Ni12Mn3W (No. 123) by DFT-r2SCAN → shortest Mn–Ni distance 2.48 angstrom, shortest Ni–Ni distance 2.51 angstrom, shortest W–Ni distance 2.52 angstrom
ordered Mg7Sn0.5Si0.5 (No. 187) by DFT-r2SCAN → shortest Mg–Si distance 3.06 angstrom, shortest Mg–Mg distance 3.08 angstrom, shortest Mg–Sn distance 3.14 angstrom
Al3PdIr2Y3 (No. 189) by DFT-r2SCAN → shortest Pd–Al distance 2.65 angstrom, shortest Ir–Al distance 2.72 angstrom, shortest Y–Ir distance 2.92 angstrom
BaCuSe2O6 (No. 14) by DFT-r2SCAN → shortest Se–O distance 1.67 angstrom, shortest Cu–O distance 1.93 angstrom, shortest Ba–O distance 2.79 angstrom
SnNi5Te2 (No. 139) by r²SCAN+rVV10 → shortest Ni–Te distance 2.48 angstrom, shortest Ni–Ni distance 2.59 angstrom, shortest Ni–Sn distance 2.59 angstrom
NiVCaAs2 (No. 119) by DFT-r2SCAN → shortest Ni–As distance 2.40 angstrom, shortest V–As distance 2.40 angstrom, shortest Ca–As distance 3.20 angstrom
Co4NdB (No. 191) by DFT-r2SCAN → shortest Co–B distance 2.06 angstrom, shortest Co–Co distance 2.44 angstrom, shortest Nd–Co distance 2.93 angstrom
Ba3Ag3Al (C2/m) by DFT-r2SCAN → shortest Ag–Al distance 2.63 angstrom, shortest Ag–Ag distance 2.96 angstrom, shortest Ba–Ag distance 3.41 angstrom
PdY2RaO5 (No. 127) by DFT-r2SCAN → shortest Pd–O distance 2.01 angstrom, shortest Y–O distance 2.24 angstrom, shortest Ra–O distance 2.95 angstrom
EuLa2Ge2S8 (No. 9) by r²SCAN+rVV10 → shortest Ge–S distance 2.19 angstrom, shortest La–S distance 2.85 angstrom, shortest Eu–S distance 2.91 angstrom
NbZr4N4 (No. 87) by DFT-r2SCAN → shortest Zr–N distance 2.22 angstrom, shortest Nb–N distance 2.24 angstrom
Zn3CaF8 (No. 8) by DFT-r2SCAN → shortest Zn–F distance 1.96 angstrom, shortest Ca–F distance 2.23 angstrom
NbTl2LiS4 (No. 70) by r²SCAN+rVV10 → shortest Nb–S distance 2.27 angstrom, shortest Li–S distance 2.47 angstrom, shortest Tl–S distance 3.20 angstrom
SnAgCa (No. 187) by DFT-r2SCAN → shortest Ag–Sn distance 2.79 angstrom, shortest Ca–Ag distance 3.33 angstrom
NaTiO5P (No. 14) by DFT-r2SCAN → shortest P–O distance 1.54 angstrom, shortest Ti–O distance 1.74 angstrom, shortest Na–O distance 2.22 angstrom
KRhS2O8 (No. 12) by DFT-r2SCAN → shortest S–O distance 1.44 angstrom, shortest Rh–O distance 2.02 angstrom, shortest K–O distance 2.80 angstrom
Pu2AgTlBr8 (No. 10) by r²SCAN+rVV10 → shortest Ag–Br distance 2.79 angstrom, shortest Pu–Br distance 2.82 angstrom, shortest Tl–Br distance 3.18 angstrom
HfTi4Ru5 (P4/mmm) by DFT-r2SCAN → shortest Ti–Ru distance 2.66 angstrom, shortest Hf–Ru distance 2.76 angstrom
Pt4Ni2Mo3 (No. 12) by DFT-r2SCAN → shortest Ni–Pt distance 2.63 angstrom, shortest Mo–Pt distance 2.64 angstrom, shortest Pt–Pt distance 2.69 angstrom
hilgardite-type Pb2B5O9I by DFT-r2SCAN → shortest B–O distance 1.36 angstrom, shortest Pb–O distance 2.51 angstrom, shortest Pb–I distance 3.16 angstrom
Ta6Fe5Co (Immm) by DFT-r2SCAN → shortest Ta–Fe distance 2.64 angstrom, shortest Ta–Co distance 2.66 angstrom
GdNaCs2At6 (No. 225) by r²SCAN+rVV10 → shortest Gd–At distance 3.10 angstrom, shortest Na–At distance 3.13 angstrom, shortest Cs–At distance 4.41 angstrom
V2CoRhGe2 (Pm) by DFT-r2SCAN → shortest V–Co distance 2.33 angstrom, shortest Co–Ge distance 2.35 angstrom, shortest V–Rh distance 2.44 angstrom
BiAlPd2Hf2 (No. 122) by DFT-r2SCAN → shortest Hf–Pd distance 2.63 angstrom, shortest Pd–Al distance 2.67 angstrom, shortest Pd–Bi distance 2.79 angstrom